{"compound": "GaCuBa2S4", "space_group": "P2_1/m, No. 11", "method": "r²SCAN", "electron effective mass for density of states calculations [m₀]": 0.46, "effective density of states for electrons at room temperature [cm⁻³]": 7.9e+18, "energy separation to the next conduction band [eV]": 0.43, "hole effective mass mp* [m₀]": 1.4, "mh* (DOS) [m₀]": 2.0, "hole effective density of states (Nv) at room temperature [cm⁻³]": 7.2e+19}
{"compound": "AlCr3", "space_group": "Immm, No. 71", "method": "r²SCAN", "electron effective mass for density of states calculations [m₀]": 2.4, "effective density of states for electrons at room temperature [cm⁻³]": 9.6e+19, "energy offset of the next same-spin conduction band [eV]": 0.01, "hole effective mass mp* [m₀]": 0.49, "mh* (DOS) [m₀]": 0.77, "hole effective density of states (Nv) at room temperature [cm⁻³]": 1.7e+19}
{"compound": "C9H12N2O4", "space_group": "Cc, No. 9", "method": "r²SCAN+rVV10", "electron effective mass for density of states calculations [m₀]": 8.7, "effective density of states for electrons at room temperature [cm⁻³]": 6.5e+20, "energy separation to the next conduction band [eV]": 0.00, "hole effective mass mp* [m₀]": 13, "mh* (DOS) [m₀]": 10, "hole effective density of states (Nv) at room temperature [cm⁻³]": 8.1e+20}
{"compound": "Ba2YbCmO6", "space_group": "Fm-3m", "method": "r²SCAN", "electron effective mass for density of states calculations [m₀]": 6.9, "effective density of states for electrons at room temperature [cm⁻³]": 4.6e+20, "energy offset of the next same-spin conduction band [eV]": 0.00, "separation between the spin-up and spin-down conduction band minima [eV]": 2.44, "hole effective mass mp* [m₀]": 1.7, "mh* (DOS) [m₀]": 3.8}
{"compound": "HoCe3Na4S8", "space_group": "R-3m, No. 166", "method": "r²SCAN", "electron effective mass for density of states calculations [m₀]": 0.66, "effective density of states for electrons at room temperature [cm⁻³]": 1.3e+19, "energy offset of the next same-spin conduction band [eV]": 0.04, "separation between the spin-up and spin-down conduction band minima [eV]": 0.15, "mh* (DOS) [m₀]": 23, "hole effective density of states (Nv) at room temperature [cm⁻³]": 2.8e+21}
{"compound": "CmMnSbO", "space_group": "P4/nmm, No. 129", "method": "r²SCAN", "electron effective mass for density of states calculations [m₀]": 2.7, "effective density of states for electrons at room temperature [cm⁻³]": 1.1e+20, "energy offset of the next same-spin conduction band [eV]": 0.05, "hole effective mass mp* [m₀]": 0.47, "mh* (DOS) [m₀]": 2.1, "hole effective density of states (Nv) at room temperature [cm⁻³]": 7.7e+19}
{"compound": "RbIF4", "space_group": "C2/c, No. 15", "method": "r²SCAN", "electron effective mass for density of states calculations [m₀]": 2.5, "effective density of states for electrons at room temperature [cm⁻³]": 9.7e+19, "energy separation to the next conduction band [eV]": 0.11, "hole effective mass mp* [m₀]": 5.1, "mh* (DOS) [m₀]": 12, "hole effective density of states (Nv) at room temperature [cm⁻³]": 1.1e+21}
{"compound": "C6H4N2O4", "space_group": "P21/c", "method": "r²SCAN+rVV10", "electron effective mass for density of states calculations [m₀]": 6.3, "effective density of states for electrons at room temperature [cm⁻³]": 4e+20, "energy separation to the next conduction band [eV]": 0.00, "hole effective mass mp* [m₀]": 6.9, "mh* (DOS) [m₀]": 12, "hole effective density of states (Nv) at room temperature [cm⁻³]": 1e+21}
{"compound": "BiSrBaSbO6", "space_group": "F-43m, No. 216", "method": "r²SCAN", "electron effective mass for density of states calculations [m₀]": 0.86, "effective density of states for electrons at room temperature [cm⁻³]": 2e+19, "energy separation to the next conduction band [eV]": 2.42, "hole effective mass mp* [m₀]": 0.66, "mh* (DOS) [m₀]": 2.5, "hole effective density of states (Nv) at room temperature [cm⁻³]": 1e+20}
{"compound": "SrPuB2O6", "space_group": "R-3, No. 148", "method": "r²SCAN", "electron effective mass for density of states calculations [m₀]": 17, "effective density of states for electrons at room temperature [cm⁻³]": 1.8e+21, "energy offset of the next same-spin conduction band [eV]": 0.47, "separation between the spin-up and spin-down conduction band minima [eV]": 1.01, "hole effective mass mp* [m₀]": 8.4, "mh* (DOS) [m₀]": 12}
{"compound": "CsKAgP", "space_group": "P21/m", "method": "r²SCAN+rVV10", "electron effective mass for density of states calculations [m₀]": 0.52, "effective density of states for electrons at room temperature [cm⁻³]": 9.3e+18, "energy separation to the next conduction band [eV]": 0.62, "hole effective mass mp* [m₀]": 3.8, "mh* (DOS) [m₀]": 7.3, "hole effective density of states (Nv) at room temperature [cm⁻³]": 4.9e+20}
{"compound": "PuPtAcO6", "space_group": "P-31c, No. 163", "method": "r²SCAN", "electron effective mass for density of states calculations [m₀]": 19, "effective density of states for electrons at room temperature [cm⁻³]": 2.1e+21, "energy offset of the next same-spin conduction band [eV]": 0.00, "separation between the spin-up and spin-down conduction band minima [eV]": 0.94, "hole effective mass mp* [m₀]": 12, "mh* (DOS) [m₀]": 9.8}